Calculations on Pt(CH<sub>2</sub>)(CH<sub>3</sub>)(CO)<sub>2</sub>/Pt(111) with rev-vdW-DF2 (remark: a bond is so stretched that an adsorbate may be little more than its pieces; a ligand is bound by another atom than usual) yield a shortest platinum-platinum bond from adsorbate to surface of 2.75 angstrom, a d<sub>min</sub>(C–Pt), adsorbate C to surface Pt of 1.96 angstrom, a maximum Pt-C bond length within the adsorbate of 2.06 angstrom and a maximum C-O bond length within the adsorbate of 1.22 angstrom.